Calculations on a boron dopant on a magnesium site in rock salt MgO (charge 0, spin 1/2, about C3v symmetry, nucleus: Mg with 6 O at 1.96 to 2.13 Å, 4.7 Å from the atom with the most spin, mean of 3 alike) with HSE06 yield a ²⁵Mg NQCC of -8.98 MHz, an asymmetry parameter of the electric-field-gradient (EFG) tensor of 0.01, a N↑ − N↓ in the atom's Voronoi cell of 0.003 electrons, a PAW-sphere s spin population of the atom of 0.001 electrons and a p-projected spin magnetization within the atom's PAW sphere of 0.001 electrons.